DFT results

Q: What does PBEsol ΔSCF on HSE06 geometries give for an N atom (bonded to 3 Si at 1.70 to 1.71 Å; 3.3 Å from the defect's centre; 5.6 Å into the amorphous Si3N4 from the interface) at a Si dangling bond (backed by three N) (charge -1; 6.9 Å into the amorphous Si3N4 from the interface) in a stack of Si3N4 with an overlayer of SiO2 (remark: atoms' shifts narrowly missed their lab check; one small model of the interface)?
A: The core-level N 1s binding-energy shift (relative to the same atom without the defect) is -0.59 eV, the initial-state part of the N 1s shift (relative to the same atom without the defect) is -0.60 eV and the final-state (screening) part of the N 1s shift (relative to the same atom without the defect) is 0.01 eV.

Task: estimate the r2SCAN ΔSCF result for C_Si-H_i in beta-silicon nitride (charge -1, atom: N with 1 C at 1.54 Å and 2 Si at 1.75 to 1.76 Å, 1.5 Å from the defect) (remark: such values missed their lab check).
Answer: core-level N 1s binding-energy shift (relative to the same site in the perfect crystal) -0.18 eV, core-level N 1s binding-energy shift (relative to the mean over N's sites in the perfect crystal) -0.08 eV, initial-state part of the N 1s shift (relative to the same site in the perfect crystal) 0.00 eV and final-state (screening) part of the N 1s shift (relative to the same site in the perfect crystal) -0.18 eV